First-principles data

Crystal, Symmetry, Method, Result, observed
Li3AlP2, "Ibam, orthorhombic", DFT-HSE06, calculated direct gap E_g^dir 2.44 eV, "Li3AlP2 (orthorhombic, Cmce): band gap = 2.75 eV (approximate value)"
Si2O3(OH)2·2H2O, "P1, triclinic", r²SCAN+rVV10, mass per unit volume 1.78 g/cm^3; E_hull (compound itself excluded from the hull) 31 meV per atom; atomisation energy per atom 4.74 eV/atom, -